When a free-standing 1.13 nm thick (111) film of Pt [Fm-3m] (5 atomic layers, with 7.5 Cl atoms/nm² adsorbed in an ordered layer on the top face) is calculated with r2SCAN on rescaled PBEsol geometries (remark: not checked against measurements; the adsorbed atoms are so close that they probably repel and overlap), the E_ads per Cl atom (vs. ½ Cl2, negative = exothermic, ZPE excluded) is -1.00 eV.